First-principles data

Q: What does DFT-HSE06 give for hexagonal Co<sub>3</sub>N (P6<sub>3</sub>22, No. 182) (remark: doubtful: the cell isn't fully relaxed)?
A: The near-Fermi-level density of states (DOS, window half-width ≈ 0.4 eV) is 0.206 states/eV per atom, the degree of spin polarisation around E<sub>F</sub> is -70.35 % and the largest atomic spin magnetic moment is 2.109 μB.

Task: estimate the DFT-HSE06 result for a neutral Cu monovacancy (V<sub>Cu</sub>) in tetragonal InCu<sub>2</sub>Pd (P4/mmm, No. 123) (32-site supercell).
Answer: near-Fermi-level density of states (DOS, window half-width ≈ 0.4 eV) 0.284 states/eV per atom

Task: estimate the DFT-PBEsol result for a sheet of W2ReMoS6Se2.
Answer: near-Fermi-level density of states (DOS, window half-width ≈ 0.4 eV) 0.288 states/eV per atom and alloy formation energy referenced to the corresponding WMoS<sub>3</sub>Se and WReS<sub>3</sub>Se sheets 3.497 meV per atom

Q: What does r2SCAN+SOC give for Cd substituting for Al in Rh6Al2B (Fm-3m) (1 in 8)?
A: The near-Fermi-level density of states (DOS, window half-width ≈ 0.4 eV) is 0.723 states/eV per atom.

Task: estimate the HISS result for Fe incorporated on the Cu sublattice (Fe<sub>Cu</sub>) (site 1 of 6) in trigonal Cu<sub>3</sub>NiCo<sub>2</sub> (P3m1, No. 156) (doped with 16.7% iron) (remark: doubtful: the cell isn't fully relaxed).
Answer: near-Fermi-level density of states (DOS, window half-width ≈ 0.4 eV) 0.274 states/eV per atom, degree of spin polarisation around E<sub>F</sub> -20.07 %, total spin moment per cell 12.86 μB and largest atomic spin magnetic moment 3.352 μB

Q: What does DFT-HSE06 give for a neutral In monovacancy (V<sub>In</sub>) in orthorhombic InNiCoSb (Pmma, No. 51) (32-site supercell)?
A: The near-Fermi-level density of states (DOS, window half-width ≈ 0.4 eV) is 0.349 states/eV per atom, the degree of spin polarisation around E<sub>F</sub> is 1.65 %, the total spin moment per cell is 11.29 μB and the largest atomic spin magnetic moment is 1.750 μB.

Q: What does DFT-PBEsol give for tetragonal InY<sub>2</sub>LaO (P4/mmm, No. 123)?
A: The near-Fermi-level density of states (DOS, window half-width ≈ 0.4 eV) is 0.648 states/eV per atom.

Q: What does DFT-r2SCAN give for Bi substituting for Sb (site 1 of 2) in Sc8SnSb5 (I-4) (1 in 10)?
A: The near-Fermi-level density of states (DOS, window half-width ≈ 0.4 eV) is 0.923 states/eV per atom.

Q: What does DFT-r2SCAN give for orthorhombic Ni<sub>2</sub>IrHf<sub>5</sub> (Fmmm, No. 69)?
A: The near-Fermi-level density of states (DOS, window half-width ≈ 0.4 eV) is 0.924 states/eV per atom.

Q: What does DFT-HSE06 give for MnPd14Au (P4/mmm)?
A: The near-Fermi-level density of states (DOS, window half-width ≈ 0.4 eV) is 0.568 states/eV per atom, the degree of spin polarisation around E<sub>F</sub> is -62.30 % and the largest atomic spin magnetic moment is 4.478 μB.

Q: What does DFT-HSE06 give for neutral Sr on the Ba site (Sr<sub>Ba</sub>) in tetragonal ordered Ba<sub>0.5</sub>Sr<sub>0.125</sub>Ca<sub>0.375</sub> (P4/mmm, No. 123) (32-site supercell)?
A: The near-Fermi-level density of states (DOS, window half-width ≈ 0.4 eV) is 1.362 states/eV per atom.

Task: estimate the r2SCAN+SOC result for Y3ScIn4 (P4/mmm).
Answer: near-Fermi-level density of states (DOS, window half-width ≈ 0.4 eV) 0.601 states/eV per atom

Task: estimate the DFT-HSE06 result for Ca incorporated on the La sublattice (Ca<sub>La</sub>) (8-fold site) in hexagonal Bi<sub>3</sub>CuLa<sub>5</sub> (P6<sub>3</sub>/mcm, No. 193) (on 1 of 20 sublattice sites) (remark: doubtful: the cells may differ in a second way, such as a distortion that only some of them made, so their differences needn't come from the stated change).
Answer: near-Fermi-level density of states (DOS, window half-width ≈ 0.4 eV) 0.798 states/eV per atom

Q: What does DFT-PBEsol give for Ge incorporated on the Si sublattice (Ge<sub>Si</sub>) in tetragonal Co<sub>2</sub>YSi<sub>2</sub> (I4/mmm, No. 139) (doped with 25% germanium)?
A: The near-Fermi-level density of states (DOS, window half-width ≈ 0.4 eV) is 0.620 states/eV per atom.

Q: What does v2-sregTM give for Mo substituting for Sc (12-fold site) in Sc4CSe3 (Cmmm) (1 in 16)?
A: The near-Fermi-level density of states (DOS, window half-width ≈ 0.4 eV) is 0.376 states/eV per atom.

Q: What does r2SCAN+rVV10 give for Mn incorporated on the Pt sublattice (Mn<sub>Pt</sub>) in NiAs-type SnPt (P6<sub>3</sub>/mmc, No. 194) (doped with 6.25% manganese)?
A: The near-Fermi-level density of states (DOS, window half-width ≈ 0.4 eV) is 0.376 states/eV per atom, the degree of spin polarisation around E<sub>F</sub> is -5.05 %, the total spin moment per cell is 3.159 μB and the largest atomic spin magnetic moment is 3.617 μB.

Q: What does BEEF-vdW give for purple gold (Al<sub>2</sub>Au) (remark: doubtful)?
A: The near-Fermi-level density of states (DOS, window half-width ≈ 0.4 eV) is 0.339 states/eV per atom.

Task: estimate the rev-vdW-DF2 result for tetragonal ZnPd<sub>4</sub>Sr<sub>2</sub>Si<sub>3</sub> (P-4m2, No. 115).
Answer: near-Fermi-level density of states (DOS, window half-width ≈ 0.4 eV) 0.508 states/eV per atom

Task: estimate the N12 result for Fe incorporated on the Co sublattice (Fe<sub>Co</sub>) in cubic Co<sub>2</sub>Pu (Fd-3m, No. 227) (on 1 of 16 sublattice sites) (remark: doubtful).
Answer: near-Fermi-level density of states (DOS, window half-width ≈ 0.4 eV) 2.339 states/eV per atom, degree of spin polarisation around E<sub>F</sub> 72.22 %, total spin moment per cell 27.48 μB and largest atomic spin magnetic moment 4.972 μB

Task: estimate the r2SCAN+D3(BJ) result for Ru substituting for Al in PdAl2 (Fm-3m) (1 in 32) (remark: doubtful).
Answer: near-Fermi-level density of states (DOS, window half-width ≈ 0.4 eV) 0.378 states/eV per atom

Q: What does DFT-r2SCAN give for a neutral Sr interstitial in SrInBi2 (P4/mmm) (32-atom cell)?
A: The near-Fermi-level density of states (DOS, window half-width ≈ 0.4 eV) is 0.416 states/eV per atom.

Q: What does DFT-PBEsol give for CdYCu (P-62m)?
A: The near-Fermi-level density of states (DOS, window half-width ≈ 0.4 eV) is 0.708 states/eV per atom and the maximum phonon frequency at Γ (simulation cell) is 189.9 cm-1.

Q: What does r2SCAN+D3(BJ)-ATM+SOC give for orthorhombic ordered Zr<sub>0.5</sub>Ti<sub>1.5</sub>N (Amm2, No. 38)?
A: The near-Fermi-level density of states (DOS, window half-width ≈ 0.4 eV) is 0.484 states/eV per atom.

Q: What does DFT-r2SCAN give for Ti substituting for Y in MgY2Sn9 (P4/mmm) (1 in 4)?
A: The near-Fermi-level density of states (DOS, window half-width ≈ 0.4 eV) is 0.492 states/eV per atom.